DFT results

According to r2SCAN+rVV10, AlCLi in F4̄3m has an enthalpy of formation of -0.21 eV atom⁻¹. At the r²SCAN level, Ni₄P₂Y in P4₂/mnm shows an enthalpy of formation of -0.86 eV atom⁻¹.